Computed values

At the AM05 level, tetragonal B2CSe in I-42d, no. 122 (on the lattice of B2CS) shows a theoretical smallest direct gap of 0.520 eV.

According to HISS, trigonal RuCo4Ni5 in P3m1, no. 156 has a density of states within about 0.2 eV of the Fermi level of 0.287 states/eV per atom, a spin polarisation near the Fermi level of -25.58 % and a largest spin moment on one atom of 2.098 μB.

Experimentally, unstrained ZnSe (F-43m) has a band gap of 2.7 eV (bulk). According to r²SCAN, ZnSe in R3m (+1.5% biaxial strain in the (0001) plane) has a theoretical smallest direct gap of 1.767 eV.

According to HSE, orthorhombic Hf2SnGeO8 in Cmmm, no. 65 has a theoretical band gap of 3.7 eV.

At the v2-sregTM level, tetragonal Nb2Co3Al3 in P4mm, no. 99 (+2.25% uniaxial strain along [110]) shows a density of states within about 0.2 eV of the Fermi level of 0.705 states/eV per atom.

According to r2SCANh, Bi2YInO6 in Pc (+2.4% biaxial strain in the (001) plane) has a theoretical smallest direct gap of 4.225 eV.

According to r²SCAN, rhombohedral Ru2Ag2Co in R3m, no. 160 has a density of states within about 0.2 eV of the Fermi level of 0.788 states/eV per atom, a spin polarisation near the Fermi level of -2.56 % and a largest spin moment on one atom of 1.895 μB.

According to PET-OMat-S (machine-learned potential), orthorhombic Pb2SnSTeSe in Cmcm, no. 63 has a formation energy of -0.4 eV/atom.